{"formula": "cubic diamond (carbon)", "case": "Fe_C defect, charge +1, spin 1/2, about D2d symmetry, nucleus: C with 4 C at 1.54 Å, 3.56 Å from the atom with the most spin, mean of 4 alike", "xc": "r²SCAN on HSE06 geometries", "remark": "in a test radical the isotropic part was over 25% off the all-electron value", "isotropic ¹³C hyperfine coupling a [MHz]": 0.31, "axial ¹³C hyperfine coupling b (A∥ = a + 2b) [MHz]": 0.49}
{"formula": "4H-silicon carbide", "sg": "P63mc", "case": "(Ga_Si + Ga_Si) complex, 4H polytype, charge -1, spin 1/2, on the hexagonal site of Si and the hexagonal site of Si, about Cs symmetry, nucleus: C with 3 Si at 1.85 to 1.87 Å and 1 Ga at 2.03 Å, 3.14 Å from the atom with the most spin, mean of 2 alike", "xc": "HSE06", "isotropic ¹³C hyperfine coupling a [MHz]": 19.9, "axial ¹³C hyperfine coupling b (A∥ = a + 2b) [MHz]": 12.9, "net spin on the atom (in its Voronoi cell) [electrons]": 0.127, "net s spin on the atom (in its PAW sphere) [electrons]": 0.005, "net p spin on the atom (in its PAW sphere) [electrons]": 0.072}